Simulation summary

r2SCAN+U+rVV10 gives Rb2NiBr4Cl2 (space group I4/mmm) a Ni 3d PDOS at E$_F$ (states/eV/Ni atom) of 0.17, a Br 4p PDOS at E$_F$ (states/eV/Br atom) of 0.59 and a Cl 3p PDOS at E$_F$ (states/eV/Cl atom) of 0.12. DFT-HSE06 predicts that C$_{14}$H$_9$CuN$_6$S (space group P$\bar{1}$, no. 2) has a theoretical VBM–CBM gap of 1.62 eV. DFT-r2SCAN predicts that YZr5 (space group Cm) has a L* (CIELAB colour) of 83, a redness (a*) of 0.00, a b* coordinate in CIELAB colour space of 1 and a CIELAB chroma of 1. r2SCAN+rVV10 gives LaTeBr (space group Pnma, no. 62) an electron occupation of the 5d subshell per lanthanum atom of 1.8, an electron occupation of the 4f subshell per lanthanum atom of 0.2, a centroid of the occupied La 4f PDOS (E$_{VBM}$ = 0) of -1.81 eV, an electron occupation of the 5s subshell per tellurium atom of 1.7, a centroid of the occupied Te 5s PDOS (E$_{VBM}$ = 0) of -10.18 eV and an electron occupation of the 5p subshell per tellurium atom of 4.6. DFT-r2SCAN gives yttrium cobalt boride (Y$_3$Co$_7$B$_2$) (space group P6$_3$/mmc, no. 194) a net spin moment of 0.00 μ_B/atom. r2SCAN+rVV10 predicts that thallium silver technetium bromide (TlAgTcBr$_6$) (space group P312, no. 149) has a net spin moment of 0.00 μ_B/atom. r2SCAN+rVV10 shifted to the HSE06 gap predicts that SrLaGaS4 (space group No. 11) has a n(0) of 2.34, a high-frequency dielectric constant of 5.48, a RI at 589 nm of 2.45, a static electronic birefringence of 0.056, a birefringence Δn at 589 nm of 0.049 and a direct absorption onset at α = 1 μm⁻¹ of 3.50 eV. r2SCAN+rVV10 predicts that C18H20Cu2I2N2O4S2 (space group P-1) has a 45 component of the elastic stiffness tensor in Voigt notation of 1.7 GPa, a 46 component of the elastic stiffness tensor in Voigt notation of 0.6 GPa and a 56 component of the elastic stiffness tensor in Voigt notation of -0.5 GPa. DFT-r2SCAN predicts that intermetallic VPd$_6$Au$_3$ (space group P2$_1$/m, no. 11) has a magnetic moment at the V site of 1.46 Bohr magnetons. DFT-r2SCAN gives intermetallic InGa$_2$Sn (space group Cmcm, no. 63) an imaginary dielectric function ε$_2$ (interband only) at 0.5 eV of 138, an imaginary dielectric function ε$_2$ (interband only) at 0.75 eV of 146, an imaginary dielectric function ε$_2$ (interband only) at 1 eV of 103, an imaginary dielectric function ε$_2$ (interband only) at 1.25 eV of 72, an imaginary dielectric function ε$_2$ (interband only) at 1.5 eV of 57 and an imaginary dielectric function ε$_2$ (interband only) at 2 eV of 28. r2SCAN+rVV10 predicts that LaY2Te4 (space group Cmcm) has a worst-axis ρ$_{0λ}$ of 86.0 ×10⁻¹⁶ Ω m². r2SCAN shifted to the HSE06 gap gives ZnO (space group F-43m) an α at 589 nm (direct transitions only) of 0.00 per μm and a theoretical maximum power conversion efficiency of a 0.5 μm thick solar cell from direct absorption of 14.2 %.